DFT results

1. Sc8Co2In (space group C2/m, #12): r2SCAN average volume per atom 21.5 Å3/atom